According to LAK ΔSCF on r2SCAN geometries, a-InGaZnO (In:Ga:Zn = 1:2:1) (non-defective cell, melt-quench realization 8) (remark: such values missed their lab check; a learned potential made the glass) has a shift of the mean ΔBE (O 1s − In 3d) from its value in crystalline In2O3 of 0.24 eV, a change in mean [BE(O 1s) − BE(Ga 2p)] vs. crystalline β-Ga2O3 of -0.25 eV and a shift of the mean ΔBE (O 1s − Zn 2p) from its value in crystalline ZnO of -0.26 eV.

At the r2SCAN ΔSCF level, amorphous InGaO_x (In/Ga = 1/2) (non-defective cell, melt-quench realization 3) (remark: such values missed their lab check; a learned potential made the glass) shows a shift of the mean ΔBE (O 1s − In 3d) from its value in crystalline In2O3 of 0.24 eV and a change in mean [BE(O 1s) − BE(Ga 2p)] vs. crystalline β-Ga2O3 of -0.30 eV.